Calculations on the manganese–indium neutral-atom pair in isolation (lowest state found, impact parameter b = 0, vs. Ecm) with scalar-relativistic CCSD(T) (remark: not checked against measurements) yield a distance of closest approach (at 3000 eV) of 0.432 Å. With scalar-relativistic ωB97M-V, we obtain for the sulfur–cesium neutral-atom pair in isolation (lowest state found, impact parameter b = 0, vs. Ecm) (remark: not checked against measurements) a distance of closest approach (at 1 eV) of 2.029 Å, a distance of closest approach (at 3 eV) of 1.916 Å, a distance of closest approach (at 10 eV) of 1.697 Å, a distance of closest approach (at 30 eV) of 1.443 Å, a distance of closest approach (at 100 eV) of 1.142 Å and a distance of closest approach (at 300 eV) of 0.847 Å. Calculations on an isolated pair of neutral Mg and Hg atoms (lowest electronic state found, head-on collision, by centre-of-mass energy) with scalar-relativistic r2SCAN (remark: not checked against measurements) yield a distance of closest approach (at 1 eV) of 2.265 Å, a distance of closest approach (at 3 eV) of 1.982 Å, a distance of closest approach (at 10 eV) of 1.647 Å, a distance of closest approach (at 30 eV) of 1.347 Å, a distance of closest approach (at 100 eV) of 1.052 Å and a distance of closest approach (at 300 eV) of 0.799 Å. Calculations on an isolated pair of neutral Ca and W atoms (lowest electronic state found, head-on collision, by centre-of-mass energy) with scalar-relativistic MP2 (remark: not checked against measurements) yield a distance of closest approach (at 300 eV) of 0.840 Å and a distance of closest approach (at 1000 eV) of 0.611 Å. Calculations on the vanadium–manganese neutral-atom pair in isolation (lowest state found, impact parameter b = 0, vs. Ecm) with scalar-relativistic r2SCAN (remark: not checked against measurements) yield a distance of closest approach (at 300 eV) of 0.686 Å, a distance of closest approach (at 1000 eV) of 0.507 Å and a distance of closest approach (at 3000 eV) of 0.3414 Å. Calculations on the lithium–thallium neutral-atom pair in isolation (lowest state found, impact parameter b = 0, vs. Ecm) with scalar-relativistic r2SCAN (remark: not checked against measurements) yield a distance of closest approach (at 300 eV) of 0.560 Å, a distance of closest approach (at 1000 eV) of 0.3641 Å and a distance of closest approach (at 3000 eV) of 0.2269 Å. With scalar-relativistic PBE0, we obtain for an isolated pair of neutral Ag and I atoms (lowest electronic state found, head-on collision, by centre-of-mass energy) (remark: not checked against measurements) a distance of closest approach (at 1000 eV) of 0.726 Å and a distance of closest approach (at 3000 eV) of 0.524 Å. With scalar-relativistic LDA, we obtain for the copper–molybdenum neutral-atom pair in isolation (lowest state found, impact parameter b = 0, vs. Ecm) (remark: not checked against measurements) a distance of closest approach (at 1000 eV) of 0.604 Å and a distance of closest approach (at 3000 eV) of 0.4277 Å.